Simulation summary

According to r2SCAN+rVV10, the reaction Ga-O + HF → Ga-F + H-O of one molecule with one Ga-O bond in Ga2O3 glass (in the product, at one 1.78 Å Ga–O bond picked for a low product, with the attacked Ga bonded to 4 O, and the leaving O to 2 Ga at 140° to the bond) (remark: a learned potential made the glass; other bonds change too; the molecule falls apart with no barrier; the attacked bond doesn't fully break) has a separation between the Ga under attack and the departing O of 1.93 Å, a Ga–F distance (attacked atom to the molecule's F) of 1.92 Å, an internuclear distance r from the transferred H to the F of the attacking molecule of 2.09 Å and an O···H distance (leaving atom to transferred atom) of 0.99 Å.